At the HSE06 level, the (101) surface plane of At<sub>6</sub>Rb<sub>2</sub>Te (space group No. 87) (13.5 Å thin film) shows an ionization potential of 5.96 eV.